First-principles data

Calculations on interstitial H in In3GaO6 in R-3 with DD-RSH-CAM yield a trap level E_t − E_v (+/0) of 4.07 eV and a trap depth E_c − E_t (+/0) of 0.02 eV.
With DFT (r2SCAN), we obtain for the (010) Ti2VAl3 surface in Cmmm (TiAl-terminated, with VAl beneath) a μ_loc (topmost Ti atoms) of 0.98 μ_B and a μ_loc (topmost V atoms) of 1.50 μ_B.
Calculations on the (010) KCuNpS3 surface in Cmcm (K-terminated, with 2 S beneath, from the bulk band edges) with DFT (r2SCAN) yield an IP of 2.99 eV.
Calculations on a random alloy of In0.625Mo0.375P in F-43m with r2SCAN+rVV10 (remark: The cell didn't keep the structure that is given, since its atoms lie 0.42 Å (rms) from their sites, so its values are those of a distorted form) yield a V/N of 22.7 Å3/atom.
With hybrid DFT (HSE06), we obtain for the (10-14) SnGeTe2 surface in R-3m (SnGeTe2-terminated, with SnGeTe2 beneath, from the bulk band edges) an IP of 4.14 eV.
Calculations on an isolated Ru solute atom in orthorhombic tungsten semicarbide with DFT (r2SCAN) (remark: it replaces W) yield a solution energy referenced to the solute chemical potential at saturation of 0.75 eV and a volume change of the host lattice of -1.1 Å³ per solute atom.
Calculations on V_Pd (q = 0) in Cu3Au-type PdCu3 (Pd-rich growth conditions) with DFT (r2SCAN) yield a formation enthalpy of 1.84 eV.
Calculations on Be_Ga in zincblende gallium(III) arsenide with hybrid DFT (HSE06) yield a net magnetic moment of the defect with charge -1 of 0 μ_B.
Calculations on the (010) mullite-type LaMn2O5 surface (terminated by 2 O, with La beneath, from the bulk band edges) with r2SCAN+U yield an IP of 6.77 eV.
With hybrid DFT (HSE06), we obtain for As on Se's site in β-GeSe2 in P21/c (site 4e at 0.43 0.17 0.4) a trap level E_t − E_v (+/0) of 1.08 eV, a trap depth E_c − E_t (+/0) of 1.44 eV, a trap level E_t − E_v (0/−) of 1.45 eV and a trap depth E_c − E_t (0/−) of 1.07 eV.
Calculations on interstitial Sr in SrV2O6 in C2/m with r2SCAN with HSE06 band edges (remark: further charges may be stable; The perfect crystal gains by a distortion that a defect or a carrier set off in another calculation, so it is probably unstable at 0 K, and these numbers are for the undistorted form) yield a trap level E_t − E_v (2+/+) of 3.05 eV and a trap depth E_c − E_t (2+/+) of 0.95 eV.
Calculations on migration of the cobalt interstitial in silicon carbide (4H, 1+ charge state, unpaired electrons: 2) with hybrid DFT (HSE06) (remark: this method missed its lab check) yield a migration barrier in the (0 0 1) plane of 2.21 eV.